{"compound": "AlCuRbN2", "space_group": "P-4m2", "method": "GGA-PBEsol", "density of states within about 0.2 eV of the Fermi level [states/eV per atom]": 0.626, "spin polarisation near the Fermi level [%]": 16.80, "largest spin moment on one atom [μB]": 0.158}
{"compound": "Cr2WTiC2", "space_group": "P4mm", "system": "-0.75% [110] uniaxial strain", "method": "GGA-PBEsol", "volume [Å³/atom]": 11}
{"compound": "ZrWN2", "space_group": "Imm2", "method": "PET-OMat-S (machine-learned potential)", "lowest optical phonon at the zone centre (negative if imaginary) [cm⁻¹]": 212.6}
{"compound": "WHfO4", "space_group": "Pc", "method": "PET-OMAD-S (machine-learned potential)", "lowest optical phonon at the zone centre (negative if imaginary) [cm⁻¹]": 125.5}